{"formula": "4-layer stack of BN in Ab Ba Ab Ba stacking", "case": "stacking written from the bottom layer up, anion sites capitalized", "xc": "optB86b-vdW", "remark": "not checked against measurements", "separation of the closest atomic planes of layers 1 and 2 (numbered bottom to top) [Å]": 3.270, "separation of the closest atomic planes of layers 2 and 3 (numbered bottom to top) [Å]": 3.260, "separation of the closest atomic planes of layers 3 and 4 (numbered bottom to top) [Å]": 3.270}
{"formula": "a 4-layer stack of WSe2 in AbA CaC AcA CaC stacking", "case": "sites lettered from the bottom, anions in capitals", "xc": "optB86b-vdW", "remark": "not checked against measurements", "separation of the closest atomic planes of layers 1 and 2 (numbered bottom to top) [Å]": 3.200, "separation of the closest atomic planes of layers 2 and 3 (numbered bottom to top) [Å]": 3.190, "separation of the closest atomic planes of layers 3 and 4 (numbered bottom to top) [Å]": 3.189}
{"formula": "a 5-layer stack of MoS2 in AbA CaC BcB CaC AcA stacking", "case": "sites lettered from the bottom, anions in capitals", "xc": "rev-vdW-DF2", "remark": "not checked against measurements", "separation of the closest atomic planes of layers 1 and 2 (numbered bottom to top) [Å]": 3.018, "separation of the closest atomic planes of layers 2 and 3 (numbered bottom to top) [Å]": 3.018, "separation of the closest atomic planes of layers 3 and 4 (numbered bottom to top) [Å]": 3.017, "separation of the closest atomic planes of layers 4 and 5 (numbered bottom to top) [Å]": 3.041}
{"formula": "vdW trilayer of MoSe₂ (AbA, bottom), MoSe₂ (CaC, middle) and WSe₂ (AcA, top)", "case": "stacking written from the bottom layer up, anion sites capitalized, lattice mismatch fully accommodated by strain", "xc": "optB86b-vdW", "remark": "not checked against measurements", "separation of the closest atomic planes of layers 1 and 2 (numbered bottom to top) [Å]": 3.167, "separation of the closest atomic planes of layers 2 and 3 (numbered bottom to top) [Å]": 3.180}